First-principles data

mBEEF gives the (101) surface plane of tetragonal NaAlPo2 [I4/mcm] (10.7 Å thick layer) (remark: doubtful: it includes the strain energy of another functional's geometry) a surface energy of 0.36 J/m2.
SevenNet-0 (machine-learned potential) gives the (100) surface plane of tetragonal MgPt5Pd2 [I4/mmm] (5.8 Å thick layer) a surface energy of 1.73 J/m2.
GGA-PBEsol gives the (110) surface of Nb3Au2 [I4/mmm] (4.8 Å film) a surface energy of 1.84 J/m2.
HSEsol gives the (100) surface plane of tetragonal NaAcPb2S4 [I4/mmm] (11.8 Å thick layer) (remark: doubtful: it includes the strain energy of another functional's geometry) a surface energy of 0.31 J/m2.
HSE12 predicts that the (11-20) surface of Al2AsSb [P3m1] (6.3 Å film) (remark: doubtful: it includes the strain energy of another functional's geometry) has a surface energy of 0.64 J/m2.
r²SCAN gives the (11-20) surface plane of rhombohedral LiN3 [R-3m] (4.9 Å thick layer) a surface energy of 0.23 J/m2.
HSE predicts that the (100) surface plane of tetragonal SrPdSb [I41md] (11.2 Å thick layer) (remark: doubtful: it includes the strain energy of another functional's geometry) has a surface energy of 0.89 J/m2.
LDA gives the (010) surface plane of monoclinic ordered CdS0.2Te0.8 [Cm] (9.0 Å thick layer) (remark: doubtful: it includes the strain energy of another functional's geometry) a surface energy of 0.42 J/m2.
HISS+SOC predicts that the (11-20) surface plane of rhombohedral Cs4ZnAs2 [R-3m] (15.4 Å thick layer) (remark: doubtful: it includes the strain energy of another functional's geometry) has a surface energy of 0.22 J/m2.
r²SCAN+rVV10 predicts that the (100) surface plane of tetragonal VP [I41md] (14.1 Å thick layer) has a surface energy of 3.21 J/m2.
HISS gives the (100) surface plane of tetragonal LaPdAgSn2 [P4/nmm] (6.8 Å thick layer) (remark: doubtful: it includes the strain energy of another functional's geometry) a surface energy of 1.09 J/m2.
GGA-PBEsol predicts that the (110) surface plane of B1 SrS (4.2 Å thick layer) has a surface energy of 0.75 J/m2.
r²SCAN predicts that the (11-20) surface of BaIrPdO6 [P312] (7.8 Å film) (remark: doubtful: it includes the strain energy of another functional's geometry) has a surface energy of 1.15 J/m2.
OFR2 predicts that the (001) surface plane of orthorhombic RhPt3In [Cmcm] (7.9 Å thick layer) (remark: doubtful: it includes the strain energy of another functional's geometry) has a surface energy of 1.87 J/m2.
SevenNet-0 (machine-learned potential) predicts that the (100) surface plane of tetragonal Ba2Y2Ge2O [I4/mmm] (7.0 Å thick layer) has a surface energy of 0.65 J/m2.
MACE-MPA-0 (machine-learned potential) gives the (100) surface plane of orthorhombic MgNiIn [Pnma] (17.0 Å thick layer) a surface energy of 0.92 J/m2.
MACE-MPA-0 (machine-learned potential) gives the (100) surface plane of tetragonal BaFeP [P4/nmm] (11.4 Å thick layer) a surface energy of 0.90 J/m2.
r²SCAN gives the (110) surface plane of tetragonal Ti4TaRu5 [P4/mmm] (6.5 Å thick layer) a surface energy of 2.71 J/m2.
GGA-PBEsol predicts that the (101) surface plane of tetragonal Mg5Ni [P4/mmm] (9.0 Å thick layer) has a surface energy of 0.90 J/m2.
r²SCAN gives the (11-20) surface of SrInAlGe2 [P3m1] (6.5 Å film) a surface energy of 0.75 J/m2.
HSEsol gives the (100) surface of Sc5CO5 [C2/m] (14.2 Å film) (remark: doubtful: it includes the strain energy of another functional's geometry) a surface energy of 2.73 J/m2.
HSE12s gives the (11-20) surface of Sr2RhZn [R3m] (4.3 Å film) (remark: doubtful: it includes the strain energy of another functional's geometry) a surface energy of 0.50 J/m2.
r²SCAN predicts that the (010) surface of Sc6Sb5Se [C2/m] (18.3 Å film) has a surface energy of 1.11 J/m2.
HISS predicts that the (11-20) surface plane of hexagonal CaLaPt4In2 [P-6m2] (11.5 Å thick layer) (remark: doubtful: it includes the strain energy of another functional's geometry) has a surface energy of 1.11 J/m2.
r²SCAN+SOC predicts that the (010) surface of Ta3W2Mo3 [Immm] (9.0 Å film) (remark: doubtful: it includes the strain energy of another functional's geometry) has a surface energy of 3.09 J/m2.
vdW-DF predicts that the (11-20) surface of Zr3NbC2N2 [R-3m] (8.1 Å film) (remark: doubtful: it includes the strain energy of another functional's geometry) has a surface energy of 2.91 J/m2.
HSE predicts that the (010) surface plane of monoclinic RuBiAs [P21/c] (9.7 Å thick layer) (remark: doubtful: it includes the strain energy of another functional's geometry) has a surface energy of 0.86 J/m2.
HISS predicts that the (010) surface plane of orthorhombic Ag2In [Pnma] (4.2 Å thick layer) (remark: doubtful: it includes the strain energy of another functional's geometry) has a surface energy of 0.75 J/m2.
GGA-PBEsol predicts that the (11-20) surface of CsCrVCl6 [P312] (9.3 Å film) has a surface energy of 0.28 J/m2.
LDA predicts that the (0001) surface plane of trigonal NiCu2 [P-3m1] (18.4 Å thick layer) (remark: doubtful: it includes the strain energy of another functional's geometry) has a surface energy of 1.87 J/m2.
MS-B86bl gives the (110) surface plane of tetragonal Mg2AuSn [P4/mmm] (6.9 Å thick layer) (remark: doubtful: it includes the strain energy of another functional's geometry) a surface energy of 0.74 J/m2.
r²SCAN+rVV10 gives the (110) surface plane of tetragonal Ti2MnIn [P4/mmm] (4.3 Å thick layer) a surface energy of 2.00 J/m2.